Simulation summary

Al1 Fe1 Mn2 in Imm2, orthorhombic | r2SCAN | bulk modulus: 105 GPa